First-principles data

crystal; symmetry; case; experimental value; theory; PBE band gap [eV]
K₃Au₄; #166; compare: mixture; -; PBE; 0.00
TiTa₈Te; #129; compare: mixture; -; PBE; 0.00
TiTa₄N₅; #194; compare: mixture; -; PBE; 0.00
VWC₂; #194; compare: mixture; -; PBE; 0.00
Rb2HfZr3O9; R3m; compare: mixture; -; PBE; 3.48
SrTa₂O₆ (strontium metatantalate); #123; compare: structure; SrTa2O6 (phase not stated): band gap = 4.4 eV (powder); PBE; 2.19
Hf₃Os₃BeSi₂; #189; compare: mixture; -; PBE; 0.00
NaLi₂Cl₃; #136; compare: mixture; -; PBE; 5.36
Y₂Th₅O₁₃; #1; compare: mixture; -; PBE; 3.77
CsCdAs; #194; compare: structure; -; PBE; 0.00
CsNi₃Sn₅; #191; compare: unasked; -; PBE; 0.00
CaHfF6; Fm-3m; compare: unasked; -; PBE; 7.38
KRh₄Zn₂P₂; #123; compare: mixture; -; PBE; 0.00
TaFeAs; #62; compare: mixture; -; PBE; 0.00
B2 LaMg; -; compare: elements; band gap = 0 eV (a metal, no gap); PBE; 0.00
Ra₂SrMoO₆; #87; compare: mixture; -; PBE; 2.17
NbNiB; #63; compare: mixture; -; PBE; 0.00
Pb2HfTiO6; R3m; compare: mixture; -; PBE; 2.63
Ru₇B₃; #186; compare: mixture; band gap = 0 eV (a metal, no gap); PBE; 0.00
cubic dicalcium silicide; -; compare: structure; Ca2Si (Pnma): band gap = 0.9 eV (298 K); PBE; 0.56
eta-phase (Nb₃Ni₂Si); -; compare: mixture; -; PBE; 0.00
Ta5WTe2; P4mm; compare: mixture; -; PBE; 0.00
BaSrZr₂O₆; #44; compare: mixture; -; PBE; 3.49
Hf₃Pt₄; #148; compare: elements; -; PBE; 0.00